DFT results

Compound	Symmetry	System	Theory	Remark	Result
a parallel bilayer of ZrSe2 on GaSe in AbbA BcA stacking	-	sites lettered from the bottom, anions in capitals, strained to a common lattice	rev-vdW-DF2	not checked against measurements	electrostatic potential step (vacuum above minus below) -102.2 mV; interlayer shear mode of rigid layers 15.0 cm-1; interlayer breathing mode of rigid layers 29.9 cm-1
SiCl₂I₂* → SiClI₂* + Cl* step on the Si-terminated PtSi(011) slab (axes b < a < c)	-	-	r2SCAN+rVV10//rev-vdW-DF2	the same calculation in rev-vdW-DF2 missed its lab check; further bonds break past the saddle	energy of the transition state relative to the gas-phase reactant -0.28 eV
amorphous In-Zn-O with In:Zn = 1:3	-	O atom (neighbours Zn at 1.92 Å (which has 4 O), In at 2.09 Å (6 O), In at 2.15 Å (5 O)), defect-free quenched configuration #1, spectral broadening 1 eV, measured ZnO peak used as the energy calibration standard	r2SCAN with half a core hole	not checked against measurements; a learned potential made the glass	peak cross-section of the O K-edge absorption (1st of 3 peaks) 0.87 Mb; peak cross-section of the O K-edge absorption (2nd of 3 peaks) 0.81 Mb; peak cross-section of the O K-edge absorption (3rd of 3 peaks) 1.04 Mb
amorphous multicomponent oxide with In, Ga and Zn cations in a mole ratio of 3:1:1	-	O atom (neighbours Zn at 1.95 Å (which has 4 O), Zn at 1.96 Å (4 O), Zn at 1.97 Å (4 O), In at 2.11 Å (6 O); 2.91 Å from the defect) at an O vacancy holding one H (charge +1; as H on metal; the missing O was bonded to 2 In and 2 Zn; nearest metals Zn at 1.8 Å, In at 2.2 Å, Zn at 2.6 Å, In at 3.1 Å and Ga at 3.1 Å)	r²SCAN	not checked against measurements; a learned potential made the glass; without the cell's charged background, about 0.2 eV higher per unit of positive charge; with the core hole its sign may differ	initial-state O 1s binding-energy shift (relative to its element's mean in the defect-free film) 0.15 eV; initial-state O 1s binding-energy shift (relative to the same atom without the defect) 0.27 eV
SiCl₂N(CH₃)₂* decomposition to N(CH₃)₂* + SiCl₂* on an Ni-terminated δ-Ni₂Si(100) slab with axes labelled so that b < a < c	-	-	r2SCAN+rVV10//rev-vdW-DF2	the same calculation in rev-vdW-DF2 missed its lab check	activation barrier from the adsorbed reactant 1.14 eV
second transition state in the aqueous oxidation of the Si-H bond of Si(OSiH3)3-H (a cluster model of silicon's native oxide) by peracetic acid	-	3 further explicit waters, etchant at 1 mol/L, multistep oxidation; at this point: H-O forms, Si-H breaks, O-O breaks and H transfer	ωB97M-V/SMD//B3LYP-D4	-	Si-H Wiberg bond order (bond to the leaving group) 0.57; intrinsic atomic orbital charge on the central Si 1.68 e; intrinsic atomic orbital charge on the leaving H -0.19 e
an isolated pair of neutral Br and Nb atoms	-	lowest electronic state found, classical scattering by the repulsive part of the potential, by centre-of-mass energy	scalar-relativistic Hartree-Fock	not checked against measurements	momentum-transfer cross section (at 100 eV) 4.91 Å²; momentum-transfer cross section (at 300 eV) 3.00 Å²; momentum-transfer cross section (at 1000 eV) 1.56 Å²; momentum-transfer cross section (at 3000 eV) 0.823 Å²
Mo5SiB2	I4/mcm	r2SCAN structure	r2SCAN+SOC	-	ballistic conductance per area (across the (001) plane) 0.758 ×10¹⁵ S/m²; ballistic conductance per area (across the (100) plane) 0.653 ×10¹⁵ S/m²; ballistic conductance per area (across the (110) plane) 0.656 ×10¹⁵ S/m²; ballistic conductance per area (across the (101) plane) 0.710 ×10¹⁵ S/m²; ballistic conductance per area (across the (111) plane) 0.693 ×10¹⁵ S/m²
aqueous cleavage of the Si-N bond of Si(NH2)3-NH2 (a cluster model of silicon nitride) by HO2⁻ (keeping its O-O bond)	-	with 3 extra explicit water molecules and 1 M etchant, via an associative route	ωB97M-V/SMD//B3LYP-D4	this method missed its lab check	electronic energy of the reactant complex relative to the separated reactants -40.5 kJ/mol; electronic energy of the first transition state relative to the separated reactants (Si-O forms) -13.6 kJ/mol; electronic energy of the first intermediate relative to the separated reactants (adduct) -38.5 kJ/mol; electronic energy of the second transition state relative to the separated reactants (H transfer) -22.2 kJ/mol; electronic energy of the second intermediate relative to the separated reactants (adduct) -51.6 kJ/mol; electronic energy of the third intermediate relative to the separated reactants (adduct) -52.6 kJ/mol
Ru	P63/mmc	free-standing 0.49 nm diameter [0001] nanowire, 6 atoms per repeat, 300 K, current along the wire	r²SCAN	not checked against measurements; magnetic here, unlike the bulk, perhaps spuriously	ballistic conductance (Fermi level shifted by -0.2 eV) 3.21 G₀; ballistic conductance (Fermi level shifted by -0.1 eV) 3.52 G₀; ballistic conductance (Fermi level shifted by +0.1 eV) 4.00 G₀; ballistic conductance (Fermi level shifted by +0.2 eV) 4.14 G₀
methylated amorphous SiO₂ as a model for SiOCH, with 2.8 Si–CH₃ nm⁻² and 1.4 OH nm⁻²	-	reaction O-[C4H12NSi]* + Ru(EtCp)(dmpd) → O-Ru(EtCp)* + [C4H12NSi]dmpd (Ru(EtCp)(dmpd) = (2,4-dimethylpentadienyl)(ethylcyclopentadienyl)ruthenium) at a full inhibitor layer of bis(dimethylamino)dimethylsilane (bound by SiMe2(NMe2)2 + H* → SiC4H12N* + C2H7N; 0.7 per nm²), 1.45 nm² supercell	ωB97M-V//r2SCAN+rVV10	not checked against measurements; a higher saddle may lie on the way; one patch of a glass that a learned potential made; the slab may have a lower form	transition-state energy (relative to the separated reactants) 2.59 eV; activation barrier (from the adsorbed state) 3.44 eV
amorphous multicomponent oxide with In, Ga and Zn cations in a mole ratio of 3:1:2	-	O atom (bonded to 1 In and 2 Ga; 2.74 Å from the defect) at an O vacancy holding two H (charge +2; as one H on metal and a hydroxyl; the missing O was bonded to 2 In and 1 Ga; nearest metals Ga at 1.8 Å, In at 2.2 Å, In at 2.4 Å, Ga at 3.4 Å and Zn at 3.5 Å)	LAK on r2SCAN geometries	such values missed their lab check; a learned potential made the glass	quadrupole coupling C_Q of ¹⁷O 4.05 MHz
bond scission in adsorbed cyclo[CH₂CH₂CHCHCH] yielding CpH(ads) and H(ads) on NiSi(111) with a terminating layer of Ni and Si	-	-	harmonic transition-state theory on optB88-vdW//rev-vdW-DF2	the same calculation in rev-vdW-DF2 missed its lab check on barriers	log10 of the forward rate constant in s⁻¹ (200 °C) -0.8; log10 of the forward rate constant in s⁻¹ (300 °C) 1.6; log10 of the forward rate constant in s⁻¹ (400 °C) 3.2; log10 of the backward rate constant in s⁻¹ (300 °C, per site at unit coverages) 4.3
amorphous TiO₂ with 4.1×10¹⁴ OH/cm²	-	tetrakis(dimethylamido)hafnium adsorbed on a full inhibitor layer of ethanol (bound by EtOH + OH* → C2H5O* + H2O; 4.1 per nm²), 1.46 nm² supercell	r2SCAN+rVV10	not checked against measurements; one patch of a glass that a learned potential made	molecular adsorption energy (negative if bound) -1.70 eV
amorphous Si₃N₄ with 4.3 NH₂ and 4.3 NH per 100 Å² of surface	-	reaction [C4H10O3Si]H* + HfCl4 → [C4H10O3Si]HfCl3* + HCl at a full inhibitor layer of butyltrihydroxysilane (bound by Si(nBu)(OH)3 + NH2* → SiC4H11O3* + NH3; 3.4 per nm²), 1.16 nm² supercell	rev-vdW-DF2//r2SCAN+rVV10	not checked against measurements; its edge-sharing tetrahedra may be unusually reactive; one patch of a glass that a learned potential made; the slab has a lower form	reaction energy (from the separated reactants to the separated products) -0.40 eV
monoclinic As2Se3	P21/c	Sb on Se's site, on the 4e site with 2 As neighbours at a mean 2.45 Å	DD-RSH-CAM	this method missed its lab check on levels	emission width at 300 K (hole capture at charge -1) 0.21 eV
SiC	P63mc	single Shockley stacking fault (1,3) on (0001), 4H polytype, Zhdanov numbers counted towards the Si face	r²SCAN	-	expansion normal to the fault 0.001 Å; step in an electron's potential energy across the fault (going towards the cation face) -0.002 eV
otherwise unpassivated GaN(101̄0) surface	-	reaction Cl* + H* → HCl(g) (recombinative desorption) at two top atoms that surface each other across a trough (Ga-Cl and N-H), 1.32 nm² surface cell	RPBE//r2SCAN+rVV10	not checked against measurements	reaction energy (to the separated products) 2.23 eV
an isolated pair of neutral B and Re atoms	-	lowest electronic state found	scalar-relativistic r2SCAN	-	highest occupied orbital energy (0.2 Å apart) -6.43 eV; highest occupied orbital energy (0.25 Å apart) -6.66 eV; highest occupied orbital energy (0.3 Å apart) -6.67 eV; highest occupied orbital energy (0.35 Å apart) -5.70 eV; highest occupied orbital energy (0.4 Å apart) -4.82 eV; highest occupied orbital energy (0.45 Å apart) -4.21 eV
transition structure for formation of SiHBr₃ and Al(CH₃)₂Br via gas-phase ligand exchange of SiBr₄ with AlH(CH₃)₂	-	singlet PES, step 2/2	ωB97X-D3(BJ)	-	magnitude of the imaginary frequency 61 cm-1; Si-Al distance (additional bond between the two reactants) 2.95 Å; Si-Al Mayer bond order (additional bond between the two reactants) 0.15; total Hirshfeld charge on the first reactant's atoms -0.06 e
Ta at the Mo/β-Si₃N₄ coincidence phase boundary, (110) plane of Mo against (0001) plane of β-Si₃N₄	-	Γ = 1/1.05 atoms/nm², 15:2 interface supercell, twisted by 19.5°, Si₃N₄ lattice strained 3.6% and 1.5%	RPBE	the same calculation in r2SCAN missed its lab check; an idealized interface, with no sites tried inside the Si3N4	Rice-Wang change in the work of separation per solute atom (negative if embrittling) (solute on the Mo fracture surface) 0.36 eV
polar Pca2₁ phase of HfO₂ with 9.38 cat.% Ni and compensating vacancies on 4.69% of O sites	-	fully relaxed, single Hf₂₉Ni₃O₆₁ SQS	r2SCAN+rVV10	not checked against measurements	Hill bulk modulus 207 GPa; Hill shear modulus 93 GPa
surface-fluorinated monoclinic ZrO₂(1̄11) (F coverage: 18.0 atoms/nm²)	-	reaction Zr(NH3)* + NH3(g) → Zr(NH3)2* at a top Zr atom (originally bonded to already come out onto the surface, 6.4 Å from its site, and has 6 F), with surface reconstruction, 1.33 nm² surface cell	HSE06-D3(BJ)//r2SCAN+rVV10	not checked against measurements; includes a rearrangement of the surface; the surface has many rebuilt forms, and lower ones may exist; the surface is metastable, as it has a lower form	reaction energy of the ligand's uptake -1.54 eV
surface reaction AlH₃_ads → AlH₂_ads + H_ads on single-crystal Rh(111)	-	-	r2SCAN+rVV10//rev-vdW-DF2	the same calculation in rev-vdW-DF2 missed its lab check; the slab's lower magnetic state isn't used	activation barrier from the adsorbed reactant 0.05 eV; energy of the transition state relative to the gas-phase reactant -4.19 eV
reaction of [Ga(NO₃)(H₂O)₅]²⁺ with NO₃⁻ in water to give [Ga(NO₃)₂(H₂O)₄]⁺ and H₂O	-	ligand, in any protonation state: nitrate	r2SCAN-D4/SMD//B3LYP-D4 with 12 explicit outer waters	the same calculation in ωB97M-V/SMD missed its lab check; the method's mean absolute error on like measurements is 1.9 log units	log10 of the binding constant at 25 °C 0.9
non-crystalline Ga₂O₃	-	O atom (neighbours Ga at 1.88 Å (which has 4 O), Ga at 1.89 Å (4 O), Ga at 2.09 Å (4 O); 2.35 Å from the defect) at an O vacancy holding one H (charge 0; as H on metal; the missing O was bonded to 3 Ga; nearest metals Ga at 1.8 Å, Ga at 1.8 Å, Ga at 2.5 Å, Ga at 3.1 Å and Ga at 3.4 Å)	LAK on r2SCAN geometries	a learned potential made the glass; this form is never the stable one in HSE06	net s spin on the atom (in its PAW sphere) 0.009 electrons; net p spin on the atom (in its PAW sphere) 0.053 electrons
AlH₃(N(CH₃)₃)* → AlH₃* + N(CH₃)₃* on Al/Ni-terminated NiAl(110)	-	-	harmonic transition-state theory on rev-vdW-DF2	this method missed its lab check on barriers; only an estimate, as no saddle converged	log10 of the forward rate constant in s⁻¹ (200 °C) 6.3; log10 of the forward rate constant in s⁻¹ (300 °C) 7.8; log10 of the forward rate constant in s⁻¹ (400 °C) 8.8; log10 of the backward rate constant in s⁻¹ (300 °C, per site at unit coverages) 9.7; log10 of the reaction probability per collision from the gas (300 °C) 0.0
the gas-phase dissociative electron attachment e⁻ + AlH(OSiH3) → Al(OSiH3) + H⁻	-	-	B2GP-PLYP-D3(BJ)//ωB97X-D3(BJ)	not checked against measurements	thermochemical threshold energy at 0 K 0.89 eV
monoclinic HfO₂	-	tin-vacancy pair (Sn(Hf)–Va(O)), O site with Hf coordination number 3 and average bond distance 2.08 Å, supercell moment 1 μB for charge +1, 0 μB for charge 0	r²SCAN	one charge is never the lowest (negative U); the host also self-traps holes; such barriers missed their lab check, and real ones can be far lower	classical capture barrier from the configuration-coordinate curves (hole capture at charge 0) 0.13 eV; Marcus capture barrier (hole capture at charge 0) 0.10 eV
monoclinic ZrO₂ of space group P21/c doped with Y (6.25% of cation sites) and Si (3.12% of cation sites), compensated by vacancies on 1.56% of O sites	-	fully relaxed, single Zr₂₉Y₂SiO₆₃ SQS	r2SCAN+rVV10	-	effective coordination number of Y 6.5; mean bond length of Y 2.251 Å; effective coordination number of Zr 6.5; mean bond length of Zr 2.133 Å; effective coordination number of Si 4.0; mean bond length of Si 1.675 Å
bixbyite In₂O₃	-	selenium substitutional on oxygen, global-minimum configuration found for each charge state	DD-r2SCAN	not checked against measurements	lowest principal value of the elastic dipole (positive if it expands the crystal) (charge 0) 15.2 eV; middle principal value of the elastic dipole (positive if it expands the crystal) (charge 0) 18.5 eV; highest principal value of the elastic dipole (positive if it expands the crystal) (charge 0) 27.7 eV
amorphous InGaZnO4 of low density (5.53 g/cm³)	-	O atom (bonded to 1 In, 1 Ga and 1 Zn; to 2 In, 1 Ga and 1 Zn without the defect; 3.47 Å from the defect) at an O vacancy holding two H (charge 0; as two H on metals; the missing O was bonded to 3 In and 1 Ga; nearest metals Ga at 1.9 Å, In at 2.3 Å, In at 2.4 Å, In at 2.8 Å and In at 3.6 Å)	HSE06 on r2SCAN geometries	such values missed their lab check; a learned potential made the glass; includes a lasting rearrangement of the glass	quadrupole coupling C_Q of ¹⁷O 3.70 MHz